First-principles data

KLiZnTe2 (I-4m2), (100) surface, 4.3 Å film | PBEsol | E_vac − E_VBM 4.60 eV
GdVO₄ (gadolinium vanadate), (100)-oriented film, thickness ≈ 7 Å, Se substituted for the outermost O | PBEsol | E_vac − E_VBM 5.61 eV
B₃NPAs(010) slab (#8), 5.9 Å slab | PBEsol | E_vac − E_VBM 5.64 eV
ZnSb₂(100) slab (#96), 8.9 Å slab | PBEsol | E_vac − E_VBM 4.89 eV
Al₃In₂P₂As₃(100) slab (#44), 8.1 Å slab | HSE06 | E_vac − E_VBM 5.58 eV
MgBaS₂(001) slab (#62), 20.7 Å slab | HSE06 | E_vac − E_VBM 6.39 eV
cesium sodium iron chloride double perovskite(110) slab, 7.3 Å slab | HSE06 | E_vac − E_VBM 7.51 eV
monoclinic ZrO2 (P21/c), (110) surface, 10.9 Å film | optB88-vdW | E_vac − E_VBM 6.17 eV
MnSnS4 (P2/m), sheet, 3 layers | HSE06 | E_vac − E_VBM 6.38 eV
ZrOTe (#129), nanosheet, 1L | HISS+SOC | E_vac − E_VBM 5.67 eV
Hg₂Cd₃Se₅(112̄0) slab (#160), 6.5 Å slab | HSEsol | E_vac − E_VBM 6.01 eV
Pb₂MgSSe₂(112̄0) slab (#156), 6.1 Å slab | PBEsol | E_vac − E_VBM 4.66 eV
Sn₂O₃ (tin sesquioxide), point defect Bi_Sn (6-fold site) in a sheet, 1-in-12 replacement | HSE06 (remark: doubtful) | E_vac − E_VBM 6.09 eV
Sb2OS2 (Cmc21), (100) surface, 5.8 Å film | TASK (remark: doubtful: the cells may differ in a second way, such as a distortion that only some of them made, so their differences needn't come from the stated change) | E_vac − E_VBM 5.20 eV
NiPt₃O₈ (#166), nanosheet, 1L | r2SCAN+rVV10 | E_vac − E_VBM 7.57 eV
SnAg₂Te₃(100) slab (#36), 13.5 Å slab | r2SCAN | E_vac − E_VBM 4.99 eV